Computed values

When a nanosheet of InGaSe2 [Cm] (1-layer-thick film) is calculated with PBE+D3(BJ), the effective mass of electrons is 0.16 m₀.

When Ga5Sb2P2As [P1] is calculated with PBE, the effective mass of electrons is 0.03 m₀.

When a sheet of β-GaS [P63/mmc] (2 layers) is calculated with LDA, the effective mass of electrons is 0.50 m₀.

We ran PBEsol on Y2AgAuTi4O12 [Pm] and found that its effective mass of electrons is 6.11 m₀.

When InGaS3 [Cc] is calculated with PBEsol, the effective mass of electrons is 0.21 m₀.

We ran PBE on GeSn3Si2N8 [Pm] and found that its effective mass of electrons is 0.23 m₀.

We ran PBEsol+D3(BJ) on Cs3Mg3Br7Cl2 [C2/m] and found that its effective mass of electrons is 0.38 m₀.

When a sheet of Bi2Sb2Se3STe2 [Pm] (1 layer) is calculated with PBE+D3, the effective mass of electrons is 0.11 m₀.

We ran LDA on a nanosheet of epsilon-indium monoselenide (1-layer-thick film) and found that its effective mass of electrons is 0.17 m₀.

When W2CrMoO12 [Cm] is calculated with rVV10 (remark: doubtful), the effective mass of electrons is 2.99 m₀.

When a nanosheet of W3MoS8 [Cm] (2L) is calculated with PBE+D3(BJ) (remark: doubtful), the effective mass of electrons is 1.06 m₀.

When a nanosheet of Mo2S3Te [Cm] (2L) is calculated with r2SCAN+D3(BJ), the effective mass of electrons is 0.58 m₀.

We ran r2SCAN+rVV10 on a nanosheet of tellurobismuthite (bismuth telluride) (1-layer-thick film) and found that its effective mass of electrons is 0.11 m₀.

We ran PBEsol+D3(BJ) on δ-gallium selenide and found that its effective mass of electrons is 0.11 m₀. Measurements on GaSe (hexagonal, P63/mmc) find an electron mass of 0.5 m_e (in the basal plane).

We ran LAK on Ge3Hf3N8 [C2] and found that its effective mass of electrons is 0.59 m₀.

When CdSO4 (cadmium sulfate) [Cmcm] is calculated with r2SCAN+D4, the effective mass of electrons is 0.44 m₀.

We ran WC on In6AlGaP8 [P1] and found that its effective mass of electrons is 0.07 m₀.

We ran PBEsol on Sc2AlGaN4 [Cm] and found that its effective mass of electrons is 0.40 m₀.

When a nanosheet of SnPtS2Se2 [P2/m] (2L) is calculated with GLLB-SC, the effective mass of electrons is 1.21 m₀.

We ran PBE on CsKAgSbCl6 [F-43m] and found that its effective mass of electrons is 0.35 m₀.

When Al6P2As3Sb [Cm] is calculated with PBEsol (remark: doubtful), the effective mass of electrons is 0.27 m₀.

We ran PBEsol on GeHfSiO6 [P1] and found that its effective mass of electrons is 0.58 m₀.

When CdInGaSe4 [I-4] is calculated with r2SCAN, the effective mass of electrons is 0.15 m₀.

We ran PBE on Sc2AlInN4 [Pmm2] and found that its effective mass of electrons is 0.54 m₀.